DFT results

compound  symmetry  functional  result
Y2Ir3Ge4  Cmce  r²SCAN  EFG Vzz (Y) -4.96 ×10²¹ V/m²; EFG asymmetry parameter η at the Y site 0.63
Mg3NiAg2  P4/mmm  r²SCAN  EFG Vzz (Ni) -1.24 ×10²¹ V/m²; EFG asymmetry parameter η at the Ni site 0.00; Ni quadrupolar coupling magnitude 4.87 MHz; highest NQR transition frequency for Ni 2.44 MHz
AgTl₂F₈  C2/m, no. 12  r²SCAN  EFG Vzz (Tl) 9.62 ×10²¹ V/m²; EFG asymmetry parameter η at the Tl site 0.94; EFG Vzz (Ag) 19.7 ×10²¹ V/m²; EFG asymmetry parameter η at the Ag site 0.28
ZnIrCsH₆  P312, no. 149  r²SCAN  EFG Vzz (Cs) -16.4 ×10²¹ V/m²; EFG asymmetry parameter η at the Cs site 0.00; Cs quadrupolar coupling magnitude 1.36 MHz; highest NQR transition frequency for Cs 0.292 MHz; EFG Vzz (Zn) 11.2 ×10²¹ V/m²; EFG asymmetry parameter η at the Zn site 0.00
PbBAsS4  P21  r²SCAN+rVV10  EFG Vzz (Pb) -21.3 ×10²¹ V/m²; EFG asymmetry parameter η at the Pb site 0.93; EFG Vzz (B) 2.47 ×10²¹ V/m²; EFG asymmetry parameter η at the B site 0.16; B quadrupolar coupling magnitude 2.42 MHz; highest NQR transition frequency for B 1.22 MHz
NpO2Br2  I4/mmm  r²SCAN+rVV10  EFG Vzz (O) 4.80 ×10²¹ V/m²; EFG asymmetry parameter η at the O site 0.35; O quadrupolar coupling magnitude 2.97 MHz; highest NQR transition frequency for O 0.871 MHz; EFG Vzz (Br) 19.1 ×10²¹ V/m²; EFG asymmetry parameter η at the Br site 0.00
Fr2Tl3Cl5  C2/m  r²SCAN+rVV10  EFG Vzz (Fr) -2.90 ×10²¹ V/m²; EFG asymmetry parameter η at the Fr site 0.70
Pd₂YB  P6₂22, no. 180  r²SCAN  EFG Vzz (Y) 3.79 ×10²¹ V/m²; EFG asymmetry parameter η at the Y site 0.47; EFG Vzz (Pd) 5.49 ×10²¹ V/m²; EFG asymmetry parameter η at the Pd site 0.24; Pd quadrupolar coupling magnitude 87.6 MHz; highest NQR transition frequency for Pd 26.0 MHz
TiZr₃Pb₄O₁₂  Pm, no. 6  r²SCAN  EFG Vzz (Ti) 3.16 ×10²¹ V/m²; EFG asymmetry parameter η at the Ti site 0.02; Ti quadrupolar coupling magnitude 18.9 MHz; highest NQR transition frequency for Ti 4.04 MHz
Bi₄Sn₄Ba₃  Immm, no. 71  r²SCAN+rVV10  EFG Vzz (Sn) -6.47 ×10²¹ V/m²; EFG asymmetry parameter η at the Sn site 0.37
SnZnLa  P6₃/mmc, no. 194  r²SCAN  EFG Vzz (Zn) 2.03 ×10²¹ V/m²; EFG asymmetry parameter η at the Zn site 0.00; Zn quadrupolar coupling magnitude 5.98 MHz; highest NQR transition frequency for Zn 1.79 MHz; EFG Vzz (Sn) -6.83 ×10²¹ V/m²; EFG asymmetry parameter η at the Sn site 0.00
BeKP₃O₉  P2₁2₁2₁, no. 19  r²SCAN  EFG Vzz (K) 1.75 ×10²¹ V/m²; EFG asymmetry parameter η at the K site 0.66; K quadrupolar coupling magnitude 2.55 MHz; highest NQR transition frequency for K 1.37 MHz; EFG Vzz (Be) -0.119 ×10²¹ V/m²; EFG asymmetry parameter η at the Be site 0.87